DFT results

We ran PBE on cubic SrRuO3 in Pm-3m, #221 and found that its net magnetic moment μ is 0.33 Bohr magnetons per atom. In experiments on SrRuO3 (orthorhombic perovskite, Pnma), the saturation moment per atom is 0.28 μB.